First-principles data

Task: estimate the hybrid DFT (HSE06) result for V_O–N complex near the a-SiO$_{2}$/a-InGaZnO$_{4}$ interface, model 2 (0.5 Å deep in a-InGaZnO$_{4}$, measured from interface 2) (remark: one site in one model).
Answer: total spin magnetisation in charge state +1 0.00 μ_B, d(N–O), shortest bond of the N atom, q = +1 1.483 Å and q$_{IAO}$(N), charge state +1 -0.70 e

Q: What does CCSD(T)//ωB97X-D3(BJ) give for fragmentation of a free TeF molecule into Te⁺ + F⁻ by inelastic electron scattering (remark: not checked against measurements)?
A: The thermochemical threshold at 0 K is 8.99 eV.

Q: What does transition-state theory on ωB97M-V//PBE0-D3(BJ) give for the gas-phase reaction RhCp(cod) + NH3 → Rh(NH2)(cod) + CpH (cod: 1,5-cyclooctadiene) (remark: not checked against measurements; the saddle lies below the separated products; the barrier from the reactants' complex may be much higher)?
A: The log10 of the effective first-order rate constant in s⁻¹ for 100 Pa of coreactant at 200 °C is -15.5, the log10 of the effective first-order rate constant in s⁻¹ for 100 Pa of coreactant at 300 °C is -12.4 and the log10 of the effective first-order rate constant in s⁻¹ for 100 Pa of coreactant at 400 °C is -10.2.

Q: What does harmonic transition-state theory on r2SCAN+rVV10//rev-vdW-DF2 give for Mo(C$_{2}$H$_{5}$)F$_{2}$* → MoF$_{2}$* + C$_{2}$H$_{5}$* on Mo(110) (remark: the same calculation in rev-vdW-DF2 missed its lab check on barriers)?
A: The base-10 logarithm of the forward reaction rate constant in s⁻¹ at 200 °C is 9.1, the base-10 logarithm of the forward reaction rate constant in s⁻¹ at 300 °C is 9.7, the base-10 logarithm of the forward reaction rate constant in s⁻¹ at 400 °C is 10.1 and the log10 k$_{b}$ (s⁻¹ per site, unit coverages) at 300 °C is 3.6.

Q: What does B2GP-PLYP-D3(BJ)//ωB97X-D3(BJ) give for gaseous Mo(NtBu)Br2 (name: dibromo(tert-butylimido)molybdenum) (remark: not checked against measurements; a ground state's spin is unsure; spin-contaminated)?
A: The anion VDE is 2.29 eV.

Task: estimate the DFT-PBEsol result for cluster of 6 Cu atoms on Al(111) (no reaction with the surface) (remark: the same calculation in r2SCAN+rVV10 missed its lab check).
Answer: energy of the heaped or upright form less the flat-lying form 0.63 eV

Task: estimate the DFT (r2SCAN) result for a Zn atom (bonded to 4 O at 1.91 to 2.18 Å) in low-density amorphous structure of InGaZnO$_{4}$ at 4.75 grams per cubic centimetre (non-defective cell, melt-quench realization 7) (remark: such values missed their lab check; a learned potential made the glass).
Answer: ⁶⁷Zn NMR quadrupolar coupling parameter C_Q 26.1 MHz and η$_{Q}$ 0.60

Task: estimate the PW6B95-D3(BJ)//ωB97X-D3(BJ) result for the gas-phase protolysis SiBr4 + CH3OH → SiBr3OCH3 + HBr (remark: the same calculation in ωB97M-V missed its lab check on activation energies).
Answer: enthalpic barrier at 298 K from infinitely separated reactants along the singlet reaction path 59.4 kJ mol⁻¹

Task: estimate the DFT (r2SCAN) result for the point defect S$_{\mathrm{i}}$ in tetragonal TiAl (titanium aluminide) (space group P4/mmm) (most stable position, S coordination: 4 Ti + 2 Al) (remark: run without spin, though r2SCAN would give the crystal moments).
Answer: q$_{Bader}$(S) -2.11 e and V$_{Bader}$(S) 19.8 Å³

Task: estimate the rev-vdW-DF2 result for the reaction CH3NH* → CH2NH* + H* on Co(0001) (remark: this method missed its lab check).
Answer: activation energy from the adsorbed reactant 0.67 eV

Task: estimate the DFT (r2SCAN) result for one N atom replacing one O atom in amorphous In-Ga-Zn oxide (In:Ga:Zn atomic ratio 5:1:6) (Fermi energy set to the CBM, with respect to ½N$_{2}$ and ½O$_{2}$) (remark: a learned potential made the glass; not checked against measurements, and a related check on crystals missed; a single hole may be bound too weakly).
Answer: σ of the defect formation energy E^f over all sampled sites for q = 0 0.16 eV

Q: What does LAK + Boltzmann transport with a constant mean free path give for orthorhombic CaCuIn$_{2}$ (space group Cmcm) (r2SCAN-optimized geometry with lattice parameters a < c < b) (remark: the same calculation in r2SCAN missed its lab check)?
A: The apparent carrier concentration from the magnitude of the mean Hall coefficient at 295 K is 8.29 ×10²² cm⁻³ and the carrier Hall mobility normalised to a mean free path of 1 nm at 295 K is 0.385 cm2/V·s.

Q: What does rev-vdW-DF2//r2SCAN+rVV10 give for the etch step *SnF + HF(g) → *SnF-F + H (on 1 O) (HF splitting its H-F bond) on fluorinated rutile SnO2(110), with 4.7 terminal F and 4.7 bridging F per nm² (lateral cell size: 1.29 nm²) (remark: not checked against measurements; sensitive to the slab's thickness)?
A: The E$_{ads}$ = E(surface + reactant) − E(surface) − E(reactant) is -0.34 eV and the E$_{rxn}$ (product minus isolated reactants) is 1.16 eV.

Task: estimate the PBEsol on HSE06 geometries result for interstitial Fe in diamond cubic Si (space group Fd-3m) (charge 0, spin 1, about Td symmetry, nucleus: Si with 4 Si at 2.35 to 2.38 Å and 1 Fe at 2.74 Å, 2.74 Å from the atom with the most spin, mean of 6 alike).
Answer: N↑ − N↓ in the atom's Voronoi cell -0.011 electrons

Task: estimate the ωB97X-D3(BJ) result for a reaction intermediate of Ir(CH$_{2}$CHCH$_{2}$)(CO)$_{2}$ + H$_{2}$ → IrH$_{2}$(CH$_{2}$CHCH$_{2}$)(CO)$_{2}$ (oxidative addition, gas phase) (total spin 0, having both the existing and the new bonds).
Answer: entropy change from the isolated reactants at 298 K and 1 bar -110.3 J/(mol K) and Hirshfeld group charge Q of the atoms originating from the first reactant -0.06 e

Task: estimate the harmonic transition-state theory on rev-vdW-DF2 result for Si$_{3}$H$_{8}$(a) + Cl(a) → SiH$_{3}$SiH$_{2}$SiH$_{2}$(a) + HCl(a) on TaSi$_{2}$(10$\bar{1}$2) (Si-terminated) (remark: this method missed its lab check on barriers; only an estimate, as no saddle converged).
Answer: log10 k$_{fwd}$ (s⁻¹ per site, unit coverages) at 200 °C 7.8, log10 k$_{fwd}$ (s⁻¹ per site, unit coverages) at 300 °C 8.5, log10 k$_{fwd}$ (s⁻¹ per site, unit coverages) at 400 °C 9.0 and log10 k$_{b}$ (s⁻¹ per site, unit coverages) at 300 °C 11.8

Q: What does RPBE-D3//r2SCAN+rVV10 give for the GeCl$_{4}$/m-HfO$_{2}$($\bar{1}$11) adsorption system, fluorinated surface with 18.3 fluorine atoms/nm² (0.76 intact molecules per nm²) (remark: not checked against measurements; the surface is metastable, as it has a lower form)?
A: The energy of adsorption, negative when adsorption is favorable is -0.38 eV.

Q: What does HISS give for the point defect Cr$_{\mathrm{Al}}$ in corundum (aluminum oxide) (total magnetic moment 2 μB for q = +1 and 3 μB for q = 0) (remark: this method missed its lab check)?
A: The trap level E$_{t}$ − E$_{v}$ (+1/0) is 1.67 eV and the trap depth E$_{c}$ − E$_{t}$ (+1/0) is 7.78 eV.

Task: estimate the PBE0-D3(BJ) result for the gas-phase reaction Cu(dmap)2 → CuH(dmap) + CH3N(CH3)CH2C(CH3)O (dmap: 1-dimethylamino-2-propoxide).
Answer: transition-state imaginary frequency, given as a positive number 400 cm-1, stretched C-H bond length in the TS geometry (bond breaking) 1.533 Å, stretched Cu-O bond length in the TS geometry (bond breaking) 2.644 Å and Cu···H distance in the TS geometry (bond making) 1.643 Å

Task: estimate the HSE06 (partly with r2SCAN force constants) + T-matrix and Boltzmann transport result for the point defect Mg$_{\mathrm{Si}}$ in β-silicon nitride (neutral charge state, spin moment 2 μ$_{B}$, defect density 1×10²⁰ cm⁻³) (remark: the same calculation in r2SCAN missed its lab check; leaves out scattering by the defect's spin or reorientation; this method makes the pure crystal's conductivity far too high; the force constants are rough).
Answer: mode-averaged phonon scattering rate at 2 THz due solely to defect-induced mass disorder 0.0023 ns⁻¹, mode-averaged phonon scattering rate at 3 THz due solely to defect-induced mass disorder 0.016 ns⁻¹, mode-averaged phonon scattering rate at 4 THz due solely to defect-induced mass disorder 0.039 ns⁻¹, mode-averaged phonon scattering rate at 6 THz due solely to defect-induced mass disorder 0.26 ns⁻¹, mode-averaged phonon scattering rate at 8 THz due solely to defect-induced mass disorder 0.95 ns⁻¹ and mode-averaged phonon scattering rate at 12 THz due solely to defect-induced mass disorder 1.4 ns⁻¹

Task: estimate the DFT (r2SCAN) result for a pair of substitutional phosphorus atoms on the Cu sublattice of cubic Cu (copper) (space group Fm$\bar{3}$m) (108-site supercell, pair separation 3.71 Å, lattice-site separation 3.57 Å, 4 common host neighbors) (remark: this method missed its lab check on indium's pairs in Cu and Ag).
Answer: binding energy E$_{b}$ (positive values indicate an attractive interaction) 0.026 eV

Task: estimate the ωB97M-V/SMD//B3LYP-D4 result for aqueous-phase rupture of the Si–O linkage in SiF$_{3}$-OGe(OH)$_{3}$, a cluster mimicking the oxide on SiGe, by HF in the presence of H$_{3}$O⁺ (1 M pre-complexed etchant, +3 explicit H2O, associative route) (remark: this method missed its lab check).
Answer: E$_{el}$(reactant complex) − E$_{el}$(separated reactants) -48.0 kJ mol⁻¹, ΔE$_{el}$(separated reactants → TS1, Si–F formation + H transfer) -39.4 kJ mol⁻¹, electronic energy ΔE of the first intermediate (an adduct) with the separated reactants as zero -81.6 kJ mol⁻¹, E$_{elec}$ of the Si–O bond-forming transition state TS2 relative to the sum of the isolated reactant energies -57.2 kJ mol⁻¹, E$_{el}$(INT2, adduct) − E$_{el}$(separated reactants) -63.2 kJ mol⁻¹ and electronic energy of the third transition state (hydrogen transfer) with respect to the separated reactants -63.6 kJ mol⁻¹

Task: estimate the r2SCAN-D4//ωB97X-D3(BJ) result for the gas-phase reaction Hf(CH3O)3Cp + Si(O)(OSiH3)2 → Hf(OSi(OCH3)(OSiH3)2)(CH3O)2Cp (second reactant: a molecular model of a silanone, which is an Si=O; surface modeled: silica) (remark: not checked against measurements).
Answer: heat of reaction ΔH at 298 K -334.1 kJ mol⁻¹

Task: estimate the harmonic transition-state theory on r2SCAN+rVV10//rev-vdW-DF2 result for the reaction NiCl* → Ni* + Cl* on Al/Ni-terminated NiAl(110) precovered with 7.5 Al(CH3) per nm² (periodic surface cell of 0.94 square nanometres) (remark: the same calculation in rev-vdW-DF2 missed its lab check on clean surfaces' barriers; the layer rearranges into a higher form than its reference, and a lower one may exist; an adsorbed state may be short-lived; the barrier may be too high, as the path starts above the reactants' lowest state; may be too fast, as any rise to the separated fragments isn't counted; a reactant or product has no intact minimum).
Answer: base-10 logarithm of the forward reaction rate constant in s⁻¹ at 200 °C 1.2, base-10 logarithm of the forward reaction rate constant in s⁻¹ at 300 °C 3.2 and base-10 logarithm of the forward reaction rate constant in s⁻¹ at 400 °C 4.6

Q: What does scalar-relativistic r2SCAN give for the W–Hg pair (neutral atoms, isolated) (lowest-energy spin-unrestricted solution found)?
A: The total spin squared ⟨S²⟩ at an interatomic distance of 1.6 Å is 6.16, the total spin squared ⟨S²⟩ at an interatomic distance of 1.8 Å is 6.30, the total spin squared ⟨S²⟩ at an interatomic distance of 2 Å is 12.02, the total spin squared ⟨S²⟩ at an interatomic distance of 2.2 Å is 12.02, the total spin squared ⟨S²⟩ at an interatomic distance of 2.4 Å is 12.02 and the total spin squared ⟨S²⟩ at an interatomic distance of 2.6 Å is 12.02.

Q: What does r2SCAN + Boltzmann transport give for hexagonal PbPt (remark: this method missed its lab check)?
A: The ρ$_{a}$(373 K), phonon-limited is 16.9 μΩ cm, the ρ$_{ph}$ along the c axis at 373 K is 35.2 μΩ cm and the orientationally averaged phonon-limited resistivity at 373 K is 20.5 μΩ cm.

Task: estimate the optB88-vdW//rev-vdW-DF2 result for CN on Rh(111) (periodic surface cell of 1.01 square nanometres).
Answer: mean energy of formation per adspecies at a surface density of 1.0 nm⁻², relative to CH$_{4}$(g), NH$_{3}$(g) and H$_{2}$(g) 2.19 eV, mean energy of formation per adspecies at a surface density of 2.0 nm⁻², relative to CH$_{4}$(g), NH$_{3}$(g) and H$_{2}$(g) 2.21 eV, mean energy of formation per adspecies at a surface density of 4.0 nm⁻², relative to CH$_{4}$(g), NH$_{3}$(g) and H$_{2}$(g) 2.25 eV, mean energy of formation per adspecies at a surface density of 6.0 nm⁻², relative to CH$_{4}$(g), NH$_{3}$(g) and H$_{2}$(g) 2.35 eV, mean energy of formation per adspecies at a surface density of 7.0 nm⁻², relative to CH$_{4}$(g), NH$_{3}$(g) and H$_{2}$(g) 2.42 eV and mean energy of formation per adspecies at a surface density of 7.9 nm⁻², relative to CH$_{4}$(g), NH$_{3}$(g) and H$_{2}$(g) 2.52 eV

Task: estimate the DFT (r2SCAN) result for oxygen vacancy near the interface of (0001)-oriented GaN with Al$_{2}$O$_{3}$ (0.8 Å deep in a-Al$_{2}$O$_{3}$ on Ga-face GaN (0001), interface 1) (remark: one site in one model; a metastable level in HSE06; a lower structure may be missing; the same calculation in HSE06 missed its lab check).
Answer: E$_{t}$ − E$_{v}$ (+2/+1), GaN 1.62 eV

Task: estimate the DFT (r2SCAN) result for one N atom replacing one O atom in amorphous In-Ga-Zn oxide (In:Ga:Zn atomic ratio 1:1:4) (charge state q = 0, N with one Ga neighbor at 1.89 Å and Zn neighbors at 1.90 and 1.91 Å) (remark: a learned potential made the glass).
Answer: q$_{Bader}$ of that N -1.14 e

Q: What does hybrid DFT (HSE06) give for the point defect Mg$_{\mathrm{i}}$ in B-niobium(V) oxide (remark: this charge state isn't settled)?
A: The nearest-neighbour Mg–O distance, charge state +2 is 1.97 Å.

Task: estimate the r2SCAN+rVV10 result for the reaction C5H13O3Si* + H* → C5H14O3Si at a full inhibitor layer of trimethoxy(propyl)silane (bound by Si(nPr)(OMe)3 + H* → SiC5H13O2* + CH4O; 1.8 per nm²) on H/O/TiN(111) with a full O layer on the next-layer N sites and an H:O ratio of 1:3, H sitting on O (1.62 nm² periodic slab model).
Answer: partial charge of the reacting H atom at the transition state from Bader analysis 0.62 e

Q: What does r2SCAN+rVV10//rev-vdW-DF2 give for the reaction Al(N(CH3)2)* + H* → Al* + HN(CH3)2* on Al-terminated Al3Ti(110) (remark: the same calculation in rev-vdW-DF2 missed its lab check; the saddle is only one stage's, and another may be higher; a lower minimum lies just before the saddle; DFT didn't follow the whole path)?
A: The activation energy relative to the separately adsorbed reactants is 1.29 eV.